Computed values

compound, space group, theory, formation energy [eV per atom]
Ag3PS4, "P-43n, #218", DFT-r2SCAN, -0.2
sodium cadmium vanadium oxide (NaCdVO4), "Cmcm, #63", DFT-r2SCAN, -2.2
praseodymium palladium oxide (PrPd2O4), "I4_1/a, #88", DFT-r2SCAN, -1.7
strontium manganese molybdenum oxide (Sr2MnMoO6), "P2_1/c, #14", r2SCAN+U, -2.7